When an antimony adatom on copper (111) is calculated with DFT-PBEsol (remark: not checked against measurements), the adsorption energy referenced to the isolated gas-phase atom (negative if bound) is -3.503 eV.
When a single Cu adatom on the W(110) surface alloy with 25 at.% Ti in the outermost layer is calculated with RPBE (remark: the same calculation in r2SCAN+rVV10 missed its lab check on metal adatoms; the added element's arrangement is assumed), the adsorption energy referenced to the isolated gas-phase atom (negative if bound) is -3.166 eV.